(112̄0)-oriented Al₃PAs₂ surface (P3m1), thickness t = 9.9 Å by DFT (PBE) (remark: doubtful: it includes the strain energy of another functional's geometry) => surface energy 0.78 J/m2
(010)-oriented Ga₃PAs₂ surface (Imm2), thickness t = 6.0 Å by DFT-LDA (remark: doubtful: it includes the strain energy of another functional's geometry) => surface energy 0.87 J/m2
(110)-oriented LaSO surface (Cmce), thickness t = 5.4 Å by DFT (PBEsol) => surface energy 0.96 J/m2
(110)-oriented TiGeSi surface (F222), thickness t = 6.4 Å by MACE-MPA-0 (machine-learned potential) => surface energy 1.60 J/m2
(010)-oriented ZrGeO₄ surface (Cmmm), thickness t = 13.5 Å by rigid-ion Morse (force field) => surface energy 2.14 J/m2
AlSb (F-43m), (110) surface, 6.5 Å film by DFT (PBEsol) => surface energy 0.66 J/m2
(100)-oriented Al₃As₂Bi surface (I4̄m2), thickness t = 6.2 Å by DFT (PBEsol) => surface energy 0.66 J/m2
(0001)-oriented hcp Cs surface, thickness t = 17.6 Å by r²SCAN+D3(BJ) (remark: doubtful: it includes the strain energy of another functional's geometry) => surface energy 0.08 J/m2
orthorhombic ZnGeN2 (Pna21), (100) surface, 10.9 Å film by DFT-LDA (remark: doubtful: it includes the strain energy of another functional's geometry) => surface energy 2.07 J/m2
(110)-oriented TlPbI₃ surface (Cmcm), thickness t = 17.5 Å by MACE-MPA-0 (machine-learned potential) => surface energy 0.11 J/m2
(112̄0)-oriented FeCoNi surface (P3m1), thickness t = 6.3 Å by PW91 (remark: doubtful: it includes the strain energy of another functional's geometry) => surface energy 2.51 J/m2
HfTiSi2 (P21/m), (110) surface, 9.0 Å film by PW91 (remark: doubtful: it includes the strain energy of another functional's geometry) => surface energy 2.11 J/m2
CaZnO2 (R-3m), (11-20) surface, 4.8 Å film by r2SCAN meta-GGA => surface energy 1.60 J/m2
(0001)-oriented alpha-Ti surface, thickness t = 7.0 Å by DFT (PBE) => surface energy 2.00 J/m2; vs observed: Ti (P63/mmc): mean surface energy 1.7 J/m²
LaMnAs (P4/nmm), (100) surface, 4.0 Å film by r²SCAN+rVV10 (remark: doubtful: it includes the strain energy of another functional's geometry) => surface energy 1.35 J/m2
SnSiC2 (R3m), (11-20) surface, 5.0 Å film by DFT-LDA (remark: doubtful: it includes the strain energy of another functional's geometry) => surface energy 2.03 J/m2
(100)-oriented WVO₄ surface (Cmmm), thickness t = 6.6 Å by MACE-MPA-0 (machine-learned potential) => surface energy 1.20 J/m2
(110)-oriented AgCd surface (Pm3̄m), thickness t = 11.7 Å by DFT (PBEsol) => surface energy 0.90 J/m2
heazlewoodite (Ni₃S₂), (0001)-oriented surface, thickness t = 9.3 Å by DFT (PBEsol) => surface energy 1.55 J/m2
(101̄0)-oriented NaNbS₂ surface (P6₃/mmc), thickness t = 11.8 Å by DFT (PBE) => surface energy 1.19 J/m2
(0001)-oriented dhcp Co surface, thickness t = 4.0 Å by DFT-LDA (remark: doubtful: it includes the strain energy of another functional's geometry) => surface energy 2.66 J/m2; vs observed: Co (phase not stated): mean surface energy 2.282 J/m² (high temperature, printed temperature unit doubtful)
beta-Cu2HgI4 (I-42m), (101) surface, 16.2 Å film by DFT-LDA => surface energy 0.27 J/m2
(100)-oriented ZrLi surface (P4/nmm), thickness t = 7.5 Å by DFT (PBE) (remark: doubtful: it includes the strain energy of another functional's geometry) => surface energy 1.15 J/m2
CoNiSi4 (I41/amd), (110) surface, 7.6 Å film by DFT (PBEsol) (remark: doubtful: it includes the strain energy of another functional's geometry) => surface energy 1.81 J/m2